Computed values

one-shot HSE06 on r2SCAN+rVV10 orbitals and geometries gives a free-standing (-111) film of 5 cation layers cut from monoclinic (P21/c) HfO2 (with 2 × (O replaced by NH) on each face per 44 Å² cell) (remark: not checked against measurements) a surface energy (mean of both faces, relative to the crystal and free NH3 and H2O at 0 K) of 1.80 J m-2, an energy measured from bulk monoclinic (P21/c) and reservoirs of free NH3 and H2O at 0 K of 489.7 meV per cation and a surface functionalization energy per O replaced by NH (from the bare film, reactant NH3, byproduct H2O, negative if downhill) of 0.912 eV.

r2SCAN+rVV10 gives the reaction O-H* + MoOCl4 → O-MoCl4(OH)* on SiOCH, modeled as methylated amorphous SiO2 with 2.8 Si-CH3 and 1.4 OH per nm² (in-plane cell area 1.45 nm²) (remark: this method missed its lab check on barriers; one patch of a glass that a learned potential made; the slab may have a lower form) a ΔE‡ (from the adsorbed state) of 1.41 eV and a ΔETS (vs. separated reactants) of 0.61 eV.

r2SCAN ΔSCF predicts that an O atom (neighbours Ga at 1.84 Å (which has 4 O), Zn at 1.97 Å (4 O), In at 2.08 Å (3 O); 2.93 Å from the defect) at an O vacancy holding one H (charge -1; as H on metal; the missing O was bonded to 1 In and 3 Zn; nearest metals In at 1.6 Å, In at 1.8 Å, Zn at 2.0 Å, Zn at 3.6 Å and In at 3.9 Å) in amorphous InGaZnO4 quenched at 270 K/ps (remark: not checked against measurements; a learned potential made the glass; metals trap two of the electrons, and in HSE06 such forms are almost never as stable as charge +1; includes a lasting rearrangement of the glass; without the cell's charged background, about 0.2 eV higher per unit of positive charge) has an O 1s XPS binding energy shift vs. the mean over O atoms in the defect-free film of 0.64 eV.

ωB97M-V/C-PCM//B3LYP-D4 with no outer waters and a literature proton hydration energy predicts that the aqueous equilibrium [Ru(H2O)6]³⁺ ⇌ [Ru(OH)(H2O)5]²⁺ + H⁺ (remark: the same calculation in ωB97M-V/SMD missed its lab check) has an acid dissociation constant (pKa) at 25 °C of -14.8.

harmonic transition-state theory on RPBE//rev-vdW-DF2 gives the reaction RuF2* + H* → RuF* + HF* on Al-terminated RuAl(100) (remark: only an estimate, as no saddle converged) a 200 °C forward rate constant per site at unit coverages, log10(k/s⁻¹) of -2.0, a 300 °C forward rate constant per site at unit coverages, log10(k/s⁻¹) of 0.8, a 400 °C forward rate constant per site at unit coverages, log10(k/s⁻¹) of 2.8 and a log10 of the reverse rate constant in s⁻¹ at 300 °C, per site at unit coverages of 9.8.

optB88-vdW//rev-vdW-DF2 gives the reaction MoCp(CO)2(NO)(g) + 4/9 (CH3)2NNH2(g) → Mo(s) + 5/6 CpH(g) + 4/9 CH3NCH2(g) + 3/2 CO2(g) + 4/3 HCN(g) + 1/18 N2(g) (remark: this method missed its lab check, putting depositions too far uphill) an electronic energy of reaction of 0.43 eV, a Gibbs reaction energy at 200 °C, all gases at 1 bar each of -1.60 eV, a Gibbs reaction energy at 300 °C, all gases at 1 bar each of -1.99 eV and a Gibbs reaction energy at 400 °C, all gases at 1 bar each of -2.37 eV.

RPBE on rescaled r2SCAN geometries gives a self-supporting film (orientation (110), thickness 0.84 nm) of RhAl intermetallic (#221) (conduction along [001] at 300 K, 4 atomic planes thick) (remark: not checked against measurements) a ballistic conductance normalised to width of 7.67 G₀/nm, a specific ballistic conductance Gb/A of 0.696 ×10¹⁵ S/m², a ballistic conductance per area normalized to the bulk value of 1.45 and a bulk-normalized conductivity (CRTA, same τ as bulk) of 1.13.

r2SCAN-D4//ωB97X-D3(BJ) gives the ionizing electron–GeCl3(OH) collision producing GeCl3 + OH⁺ + 2e in the gas phase (remark: not checked against measurements) an Eth (thermochemical, 0 K) of 16.95 eV.

LAK on r2SCAN geometries predicts that a Zn atom (bonded to 4 O; to 5 O without the defect; 2.04 Å from the defect) at an O vacancy (charge 0; the missing O was bonded to 1 Ga and 3 Zn; nearest metals Zn at 1.4 Å, Ga at 1.6 Å, Zn at 2.0 Å, Zn at 2.0 Å and Ga at 3.1 Å) in amorphous 1:3:2 indium-gallium-zinc oxide (remark: such values missed their lab check; a learned potential made the glass) has a ⁶⁷Zn quadrupole coupling constant (C_Q) of 24.9 MHz.

DFT (r2SCAN) gives an In atom (neighbours O at 2.15, 2.16, 2.20, 2.26 and 2.27 Å; H at 1.78 Å; nearest metal Ga at 3.13 Å; 1.78 Å from the defect) at interstitial H (charge -1; as H on metal; nearest metals In at 1.8 Å, Zn at 1.8 Å, In at 2.8 Å, Zn at 2.8 Å and Zn at 3.0 Å) in amorphous In-Ga-Zn oxide (In:Ga:Zn = 3:1:2) (remark: such values missed their lab check, which had only other elements; a learned potential made the glass; usually not the lowest form at this charge; includes a lasting rearrangement of the glass) a quadrupole coupling constant C_Q of ¹¹⁵In of -267 MHz and an EFG asymmetry parameter η of 0.47.

ωB97M-V predicts that the gas-phase reaction Ir(acac)(chd) + H2 → IrH(chd) + Hacac (acac: acetylacetonato, chd: 1,3-cyclohexadiene) (remark: not checked against measurements; the saddle lies below the separated products; oxidative addition wasn't searched) has a one-step enthalpic barrier at 298 K, measured from the isolated reactants of 110.6 kJ mol⁻¹, a one-step Gibbs activation energy at 298 K and 1 bar with respect to the free reactants of 145 kJ mol⁻¹, a one-step Gibbs activation energy at 500 K and 1 bar with respect to the free reactants of 169 kJ mol⁻¹, a one-step Gibbs activation energy at 700 K and 1 bar with respect to the free reactants of 194 kJ mol⁻¹ and an entropy of activation at 298 K and 1 bar (elementary step, from separated reactants) of -114 J/(mol K).

r2SCAN+rVV10 gives the reaction Mo(MeCp)(CO)2(NO) → Mo(MeCp)(CO)2* + NO* (Mo(MeCp)(CO)2(NO) = dicarbonyl(methylcyclopentadienyl)(nitrosyl)molybdenum) on clean TiN(100) (in-plane cell area 1.16 nm²) (remark: a structure isn't fully relaxed) a q_Bader of the reacting Ti atom at the transition state of 1.95 e, a q_Bader of the reacting Mo atom at the transition state of 1.47 e and a q_Bader of the reacting N atom at the transition state of -0.52 e.